We ran PBE on a nanosheet of cobalt bromide and found that its ionization potential (IP) is 5.76 eV.
When a nanosheet of ordered HfS0.5Se1.5 (+6% biaxial strain in its plane) is calculated with PBE, the ionization potential (IP) is 6.14 eV.
When a nanosheet of In5GaS6 is calculated with PBEsol (remark: doubtful), the ionization potential (IP) is 6.44 eV.
We ran HSE06@PBE on a nanosheet of GeBiSbSe4 and found that its ionization potential (IP) is 5.83 eV.